## NdAsO4 [P21/c]
r2SCAN results
density: 5.89 g/cm³
energy above competing phases: 8 meV/atom

## KMoO(PO4)Cl [P4/nmm]
r²SCAN+U results
density: 3.05 g/cm³
energy above competing phases: -5 meV/atom

## Fe6GeSi [P-6m2]
r2SCAN results
density: 7.61 g/cm³
cohesive energy: 4.66 eV/atom
states at Fermi level: 0.573 per eV per atom

## KSc24B12Sb6N15 [P-31m, No. 162]
PBEsol results
density: 4.55 g/cm³
energy above competing phases: 34 meV/atom
states at Fermi level: 0.19 per eV per atom

## ordered PdTe1.5Se0.5 [P-3m1, No. 164]
r2SCAN results
density: 7.83 g/cm³
energy above competing phases: 21 meV/atom
cohesive energy: 3.23 eV/atom
states at Fermi level: 0.43 per eV per atom

## WIr2 [Cmcm, No. 63]
r2SCAN results
density: 21.53 g/cm³
energy above competing phases: 23 meV/atom
cohesive energy: 7.75 eV/atom
states at Fermi level: 0.59 per eV per atom

## Cs2Au [P42/mnm]
r2SCAN results
density: 3.90 g/cm³
cohesive energy: 1.81 eV/atom

## Pt3Rh6Se16 [P2/m, No. 10]
r²SCAN+rVV10 results
density: 8.19 g/cm³
energy above competing phases: 49 meV/atom
cohesive energy: 4.31 eV/atom
states at Fermi level: 0.39 per eV per atom